6-atom Nb cluster on the Ir(111) surface, lowest heaped or upright form by r²SCAN+rVV10 (remark: the program warned about an electronic state) → shortest Nb-Nb distance within the cluster 2.60 Å, shortest distance to a surface Ir atom 2.42 Å, net Bader charge on the cluster 3.82 e, net Hirshfeld spin moment on the cluster 0.2 μB, adhesion energy against the free cluster frozen in this shape (positive if bound) 22.98 eV